Simulation summary

1. MgSSeZn [Pmm2], Cu$_{\mathrm{Zn}}$ center, 1 in 8: DFT-PBE lattice parameter a 4.030 Å, b 4.055 Å, c-axis length 5.692 Å, mean distance between the dopant and its 4 nearest neighbours 2.400 Å, relative change in volume per atom -0.503 %
2. Cs$_2$KRbS$_6$(010) [Cm], 7.6 Å film: DFT (LDA) electron affinity χ 3.02 eV
3. cubic F$_2$Sr(110) [Fm-3m], 14.3 Å film: PET-MAD-S 1.6 (machine-learned potential) surface energy σ 0.67 J m-2; vs measured: F2Sr (fluorite, Fm-3m): surface energy = 0.26 J/m² (controlled cleavage)
4. C11b NbSi2 [I4/mmm]: DFT (LDA) enthalpy of formation -0.53 eV/atom; vs measured: NbSi2 (hexagonal, P6222): formation enthalpy = -138.1 kJ/mol (298 K)
5. In$_2$SSe [R3m], nanosheet, 1 layer: PBE0@PBE calculated min. direct gap 3.291 eV
6. AlTi(010) [C2/m], 4.4 Å film: DFT-r2SCAN surface energy σ 1.98 J m-2
7. 2H-SSeW, nanosheet, 1 layer: DFT (LDA) enthalpy of formation -0.78 eV/atom
8. TiO2 [P6222], (11-20) surface, 9.5 Å film: DFT-PBEsol electron affinity χ 4.23 eV; vs measured: TiO2 (rutile, P42/mnm): electron affinity = 3.9 eV (approximate)
9. B2 CoFe(110), 4.0 Å film: DFT-PBEsol surface energy σ 2.60 J m-2
10. Mg$_6$O$_{12}$SeTe [R-3]: DFT-PBEsol K$_0$ 135 GPa
11. TiNbRu4Al2 [R-3m]: DFT-r2SCAN lattice parameter a 4.316 Å, c-axis length 21.13 Å
12. HgMgS$_2$ [P-4m2], Au$_{\mathrm{Hg}}$ center, 1 in 8: DFT-PBE substitution energy 1.41 eV
13. In2GaAlAs4 [Cm], (010) surface, 10.4 Å film: DFT-r2SCAN (remark: doubtful: it includes the strain energy of another functional's geometry) surface energy σ 0.65 J m-2
14. trigonal Te [P3121]: rSCAN calculated E$_{LUMO}$ − E$_{HOMO}$ 0.134 eV
15. BaPbSn2S4 [C2/m]: DFT-PBEsol shortest interatomic distance d$_{min}$ 2.774 Å
16. Au$_2$CuSc$_3$Si$_3$ [Amm2]: vdW-DF2 electronic DOS in a window of about ±0.4 eV centered on the Fermi energy 0.289 states/eV per atom, formation energy referenced to the P31m phases of ScCuSi and ScAuSi -2.919 meV/atom
17. CuSn$_4$(110) [Ccce], 5.6 Å film: r²SCAN+SOC (remark: doubtful: it includes the strain energy of another functional's geometry) surface energy σ 0.33 J m-2
18. InAlPSb [Pmm2], Ge substituting for P, 1 in 8: DFT-PBEsol lattice parameter a 4.135 Å, b 4.290 Å, c-axis length 6.121 Å, mean distance between the dopant and its 4 nearest neighbours 2.534 Å, relative change in volume per atom 0.663 %
19. Mg$_2$S$_3$Sb$_2$Se$_3$, nanosheet: DFT-r2SCAN (remark: doubtful) ionization energy 6.22 eV
20. CHf$_2$N [C2/m], V$_{\mathrm{Hf}}^{0}$ center (site 1 of 3), 24-atom cell, from the pure elements: DFT-r2SCAN (remark: doubtful: it includes the strain energy of another functional's geometry) E$_{form}$ 6.23 eV
21. Cl$_3$Cs$_2$F$_3$Tl$_2$ [R3m], V$_{\mathrm{Cs}}^{0}$ center (12-fold site), 30-atom cell: DFT-PBE mean radial shift ⟨Δr⟩ of the defect's first neighbours (negative if inward) 0.096 Å, maximum displacement of a host atom from its unrelaxed position 0.315 Å
22. Cd$_4$Mg$_2$S$_5$Te [P3m1], Cd$_{\mathrm{Te}}^{0}$ center, 48-atom cell, from the pure elements: DFT-PBE E$_{form}$ 2.94 eV
23. ThSb2 [P4/nmm], (100) surface, 6.5 Å film: DFT-PBEsol surface energy σ 1.19 J m-2
24. HfN$_3$Zr$_2$(10-10) [P-3m1], 11.1 Å film: DFT-PBEsol work function φ 3.81 eV